DFT results

Calculations on MgTi5Rh6 (Immm) with r2SCAN yield a CIELAB lightness L* of 73, a CIELAB a* (+ red, − green) of 0.00, a CIELAB b* (+ yellow, − blue) of -3 and a colour coordinate C* (CIELAB) of 3. With r2SCAN, we obtain for Fe3Ni6Ir (P21/m) a magnetization M of 1.41 μB per atom. Calculations on ScRhAu2 (I-4m2) with r2SCAN yield a real part ε1 of the complex permittivity for 633 nm light of 4.4 and an imaginary part of the relative permittivity at 633 nm of 26. With HSE06, we obtain for BaCuCo2F8 (P-1) a highest Co on-site moment magnitude within atom-centered spheres of 2.59 μ_B and a highest Cu on-site moment magnitude within atom-centered spheres of 0.83 μ_B. Calculations on Ca5Cu2Ir2O12 (P1) with r2SCAN yield a bulk/shear modulus ratio of 2.21, a compressional wave velocity of 5.36 km/s, a shear-wave speed cs of 2.85 km/s, an average sound speed v_avg of 3.18 km/s, a ΘD of 405 K and a theoretical minimum κL of 1.1 W m-1 K-1. With r2SCAN+rVV10, we obtain for C16H9F4IN4O (P-1) an average Bader charge of C of 0.36 e, an average Bader charge of H of 0.16 e, an average Bader charge of O of -1.22 e, an average Bader charge of N of -0.89 e, an average Bader charge of I of 0.27 e and an average Bader charge of F of -0.68 e. With r2SCAN, we obtain for Mn2Co2RhPtAl2 (P-4m2) an ε2^inter(3 eV) of 17 and an ε2^inter(5 eV) of 8.0. With r2SCAN, we obtain for Zr2Co2Zn3 (C2/m) a Zr 4d PDOS at EF (states/eV/Zr atom) of 0.84, a Co 3d PDOS at EF (states/eV/Co atom) of 0.56 and a Zn 3d PDOS at EF (states/eV/Zn atom) of 0.012. With r2SCAN, we obtain for Y2MgRu5Si2 (P4/mbm) a volume of 16.2 A^3/atom. Calculations on SrCa5Au6 (Cmmm) with r2SCAN yield a reflectance dip wavelength of 510 nm and a reflectivity at the dip wavelength of 30 %. With r2SCAN, we obtain for ScHfPd4Ga2 (P-6m2) a Vzz at the Sc nucleus of -2.38 ×10²¹ V/m², a η of the EFG at Sc of 0.00, a Sc NQCC (absolute value) of 12.7 MHz, a highest-frequency Sc NQR line of 2.71 MHz, a Vzz at the Hf nucleus of -13.0 ×10²¹ V/m² and a η of the EFG at Hf of 0.00. Calculations on MgMn6GaGe5 (Cm) with r2SCAN yield a volume of 15.1 A^3/atom. With r2SCAN+SOC, we obtain for La3AlS6 (Cmc21) a valence-band spin splitting Δv of 0.00 meV and a conduction band spin-splitting energy of 0.00 meV. Calculations on C7H6CuN5 (P21) with r2SCAN+rVV10 yield an electron occupation of the 3d subshell per copper atom of 9.7, a band center ε_3d − E_VBM of occupied Cu states of -0.81 eV, an electron occupation of the 2p subshell per carbon atom of 2.5, a band center ε_2p − E_VBM of occupied C states of -6.09 eV, an electron occupation of the 2p subshell per nitrogen atom of 3.1 and a band center ε_2p − E_VBM of occupied N states of -5.43 eV. With r2SCAN, we obtain for Pd2Cu2Zn3 (C2/m) a R(450 nm) of 55 %, a R(550 nm) of 69 %, a R(633 nm) of 76 % and a R(650 nm) of 76 %. Calculations on HfMnAl (Amm2) with r2SCAN yield a formation energy from the elements of -0.39 eV per atom. Calculations on YMg4Ag (P-62m) with r2SCAN yield a R(450 nm) of 60 %, a R(550 nm) of 66 %, a R(633 nm) of 66 % and a R(650 nm) of 66 %. Calculations on FrSnSb (P63mc) with r2SCAN+rVV10 yield an energy offset between the first and second valence bands of 0.81 eV. Calculations on TaGaAl (Cmcm) with r2SCAN yield an electron occupation of the 3p subshell per aluminum atom of 2.1 and an occupied Al 3p band center relative to the Fermi level of -3.70 eV. With r2SCAN+U, we obtain for Ba2CuZnFe2F14 (C2/c) a magnetization M of 0.45 μB per atom. Calculations on Th2AmO6 (P-3m1) with r2SCAN yield an electron effective mass of 17.00 m_e. With r2SCAN, we obtain for Na4U3NpN8 (R-3m) a magnitude of ms(Np) with SOC of 2.39 μ_B and a total ms (with SOC) of 4.64 μB per formula unit. With r2SCAN, we obtain for YZrP2 (P4/mmm) a g(EF) of 0.32 per eV per atom. Calculations on Tl4VF7 (C2/m) with r2SCAN+U yield an electron effective mass along b of 41 m_e.